First-principles data

* H4CoO2Br2 (space group C2/m, #12), neutral O_i center, periodic cell with 27 atoms: PBEsol+DMFT long-time d-shell moment in the paramagnet (maximum over sites) 2.871 μB, max. d-shell μ_inst 2.895 μB
* WPd2Ag (space group P4/mmm, #123): PBEsol+DMFT long-time d-shell moment in the paramagnet (maximum over sites) 0.000 μB, max. d-shell μ_inst 0.755 μB
* CrRh2Sn (space group P4/mmm, #123), Ni_Cr center, substitution level 1/8: PBEsol+DMFT long-time d-shell moment in the paramagnet (maximum over sites) 3.827 μB, max. d-shell μ_inst 4.000 μB
* L12 MnPt3, Pb_Mn center, substitution level 1/8: PBEsol+DMFT long-time d-shell moment in the paramagnet (maximum over sites) 3.935 μB, max. d-shell μ_inst 4.042 μB
* Co2ZnGe (space group P4/mmm, #123): PBEsol+DMFT long-time d-shell moment in the paramagnet (maximum over sites) 0.192 μB, max. d-shell μ_inst 1.346 μB, quasiparticle mass renormalisation 1.471
* Ba2V2O5 (space group P4/mmm, #123): PBEsol+DMFT long-time d-shell moment in the paramagnet (maximum over sites) 1.295 μB, max. d-shell μ_inst 1.968 μB
* Ta2VSi2 (space group P4/mbm, #127): PBEsol+DMFT long-time d-shell moment in the paramagnet (maximum over sites) 0.384 μB, max. d-shell μ_inst 1.868 μB
* 2H-barium nickelate: PBEsol+DMFT long-time d-shell moment in the paramagnet (maximum over sites) 0.027 μB, max. d-shell μ_inst 1.176 μB
* Mn2Zn5(100) (space group C2/c, #15), film thickness 11.7 Å: PBEsol+DMFT (remark: not the ground state) long-time d-shell moment in the paramagnet (maximum over sites) 3.276 μB, max. d-shell μ_inst 3.439 μB
* Ni8Al(001) (space group I4/mmm, #139), film thickness 5.2 Å: PBEsol+DMFT long-time d-shell moment in the paramagnet (maximum over sites) 0.523 μB, max. d-shell μ_inst 1.029 μB, quasiparticle mass renormalisation 2.938
* Ba2NiO4 (space group I4/mmm), (001) surface, 12.9 Å film: PBEsol+DMFT long-time d-shell moment in the paramagnet (maximum over sites) 0.188 μB, max. d-shell μ_inst 1.239 μB, quasiparticle mass renormalisation 1.219
* Ir3Co (space group I4/mmm, #139): PBEsol+DMFT long-time d-shell moment in the paramagnet (maximum over sites) 0.589 μB, max. d-shell μ_inst 1.597 μB, quasiparticle mass renormalisation 1.383